Simulation summary

Within r2SCAN+rVV10, melt-quenched amorphous Ge₃₂Sb₃₂Se₃₆ (remark: a learned potential made the glass; this method failed its lab check; its conductivities tend to be low) is found to have an Allen-Feldman thermal conductivity at 300 K of 0.172 W/(m·K) and a thermal diffusivity coefficient at 300 K of 0.123 mm²/s.
melt-quenched amorphous Ga₅Ge₁₀Se₈₅ was studied in r2SCAN+rVV10 (remark: a learned potential made the glass; this method failed its lab check; its conductivities tend to be low), where its Allen-Feldman thermal conductivity at 300 K equals 0.133 W/(m·K) and its thermal diffusivity coefficient at 300 K equals 0.104 mm²/s.